crystal & symmetry & case & theory & remark & maximum long-time d-shell magnetic moment in the paramagnetic phase [μ_B] & instantaneous d-shell moment (maximum over sites) [μ_B] \\
\hline
RbMnO$_2$ & P$\bar{1}$ & - & PBEsol+DMFT & not the ground state & 3.884 & 3.969 \\
alpha-TeVO$_4$ & - & - & PBEsol+DMFT & - & 0.993 & 1.569 \\
CaMgNi$_2$In$_4$ & Amm2 & Cd at the Ca position, site fraction 1/4 & PBEsol+DMFT & - & 0.040 & 0.936 \\
MgCo$_6$GaC$_2$ & Fm$\bar{3}$m & neutral Co antisite on the Mg site, 40-atom simulation cell & PBEsol+DMFT & - & 1.737 & 1.963 \\